Simulation summary

## BCY10 (P2/m), superlattice period 1 + 1
MACE-MPA-0 (machine-learned potential) results
volume: 28.3 Å³ per atom